Computed values

compound & symmetry & functional & remark & ΔHf [eV per atom] \\
\hline
MgTiZnGa & Pmmm & PET-MAD-S 1.6 (machine-learned potential) & - & -0.3 \\
MoCuAl₄ & I4/mmm & hybrid DFT (HSE06) & doubtful: it includes the strain energy of another functional's geometry & -0.2 \\
AgAuCuPSe₄ & I4̄ & DFT (r2SCAN) & - & -0.1 \\
HfZr2B6 & P6/mmm & DFT (r2SCAN) & - & -1.1 \\
Zr₄GaC₂S & P6̄m2 & DFT-PBEsol & - & -1.2 \\
LuInSe₂ & R3m & r2SCAN+rVV10+SOC & - & -1.4 \\
Ga₃AlSbAs₃ & Pm & MACE-MPA-0 (machine-learned potential) & - & -0.3 \\
MnGaF6 & R-3 & DFT-PBEsol & - & -2.5 \\